Simulation summary

Compound; Functional; Remark; Standard deviation of the ε(+1/0) transition level across defect sites [eV]; Standard deviation of the ε(0/-1) transition level across defect sites [eV]; Width (standard deviation) of the distribution over sites of VBM-referenced (+1/0) transition levels [eV]; Width (standard deviation) of the distribution over sites of VBM-referenced (0/-1) transition levels [eV]
N on O's site in amorphous InGaZnO4 of low density (5.24 g/cm³); HISS; "a learned potential made the glass; not checked against measurements, and a related check on crystals missed; a single hole may be bound too weakly"; 0.45; 0.40; 0.44; 0.41